Calculations on trigonal F2O6P2Zr (P-3m1) with vdW-DF2 (remark: doubtful: it relaxed to a cell whose proportions differ from the given one's by over 8%) yield an average volume per atom of 14 A^3/atom.
Calculations on monoclinic AlGa3N4 (010) (Cm) (film thickness 6.3 Å) with DFT-LDA (remark: doubtful: it includes the strain energy of another functional's geometry) yield a surface energy γ of 2.2 J/m².
With DFT-LDA, we obtain for a 2D sheet of rhombohedral Te8Ti3Zr (R-3m) (thickness of 3 layers) a workfunction of 5.2 eV.
With r²SCAN, we obtain for monoclinic CGe2La2Mn2 (010) (C2/m) (film thickness 4.1 Å) a density of states within about 0.2 eV of the Fermi energy of 0.641 states/eV per atom, an electron spin polarization in an energy window around EF of 15.56 % and a largest on-site spin moment of 3.404 μ_B.
With r²SCAN, we obtain for a neutral Si-on-Rh antisite defect (SiRh) in rhombohedral Rh3SiZr2 (R-3m) (calculated in a cell of 24 atoms) a density of states within about 0.4 eV of the Fermi energy of 0.692 states/eV per atom.
With PET-OMat-S (machine-learned potential), we obtain for orthorhombic Ag2SnTe3 (110) (Cmc21) (film thickness 20.2 Å) a surface energy γ of 0.2 J/m².
Calculations on orthorhombic AuB2Zr2 (Cmmm) with GGA-PBEsol yield a Debye characteristic temperature from elastic data of 389.2 K.
Calculations on triclinic As2BiCd2O10Sb (P1) with MACE-MPA-0 (machine-learned potential) yield a modulus of rigidity (Hill average) of 22.82 GPa, a Hill Young's modulus EH of 57.74 GPa, a highest zone-center phonon frequency of the computed cell of 789.3 cm^-1, a mixing energy relative to CdBiAsO5 and CdSbAsO5 in the P-1 structure of -1.853 meV atom⁻¹, a νH of 0.265 and an isotropic aggregate VP of 3.494 km/s.
With vdW-DF2, we obtain for a neutral Se-on-Mo antisite in MoVS2Se2 (P-6m2) (24-atom cell) a density of states within about 0.4 eV of the Fermi energy of 0.507 states/eV per atom, an electron spin polarization in an energy window around EF of -21.73 %, a total spin moment per cell of 2.998 μ_B and a largest on-site spin moment of 0.855 μ_B.
Calculations on substitutional Ga on the Al site (GaAl) (3-fold site) in tetragonal Al5LaRh (P4/mmm) (1 of 20 replaced) with HSE yield a density of states within about 0.4 eV of the Fermi energy of 0.229 states/eV per atom.
Calculations on a neutral Ru monovacancy (VRu) (next to 6 Al and 3 U) in hexagonal AlRuU (P-62m) (27-atom supercell, elemental reference states) with r²SCAN (remark: doubtful: it includes the strain energy of another functional's geometry) yield an E_form of 2.5 eV.
With GGA-PBEsol, we obtain for substitutional Pb on the Ga site (PbGa) (next to 1 As and 3 P) in monoclinic As3Ga6P2Sb (Pm) (1 of 12 replaced) an energy of substitution of 1.6 eV.
With r²SCAN+D3(BJ)-ATM, we obtain for tetragonal In3NSb2 (100) (I-4m2) (film thickness 4.2 Å) a workfunction of 4.5 eV.
Calculations on ZrNbSe4 (P2/m) with r²SCAN+D3(BJ) yield an average volume per atom of 23 A^3/atom.
With r²SCAN+SOC, we obtain for the (100) surface of Nb2MoGa2 (P4/mbm) (6.7 Å film) a workfunction of 4.3 eV.
With AM05, we obtain for hexagonal AuScSn (10-10) (P63mc) (film thickness 15.7 Å) a workfunction of 4.4 eV.
With GGA-PBEsol, we obtain for substitutional Ti on the In site (TiIn) in rhombohedral In2S3 (R-3c) (1 of 16 replaced) a total spin moment per cell of 0.926 μ_B and a largest on-site spin moment of 0.562 μ_B.
Calculations on trigonal Bi2La3S (P-3m1) with r²SCAN yield a lattice constant a of 4.534 Å, a unit-cell edge length c of 11.07 Å, a theoretical density of 7.301 g/cc, a nearest-neighbor distance averaged over all atoms of 3.170 Å and a minimum distance between any two atoms of 3.064 Å.
With PBEsol+D3, we obtain for orthorhombic As4Ga4InP (010) (Imm2) (film thickness 6.0 Å) a CBM depth below vacuum of 4.8 eV.
With GGA-PBEsol, we obtain for monoclinic C4Hf5N2Zr (C2/m) a formation energy from the elements of -1.4 eV/atom.
With GGA-PBEsol, we obtain for cubic CoFe (Pm-3m) a lattice constant a of 2.797 Å. In experiments on it, a = 2.856 Å (wairauite).
With DFT-LDA, we obtain for Sc substituting for Mg (3-fold site) in Mg3BN3 (P63/mmc) (1 in 18) a calculated width of the largest electronic gap close to EF of 0.875 eV and a calculated HOMO-LUMO gap of 0.000 eV.
With r²SCAN+D3(BJ)-ATM+SOC, we obtain for Hf2NbSnS8 (P2/m) (remark: doubtful: it includes the strain energy of another functional's geometry) a formation energy from the elements of -1.3 eV/atom.
Calculations on PtAgHg3Cu3 (Pmmm) with GGA-PBEsol yield a density of states within about 0.4 eV of the Fermi energy of 0.316 states/eV per atom and a highest zone-center phonon frequency of the computed cell of 181.5 cm^-1.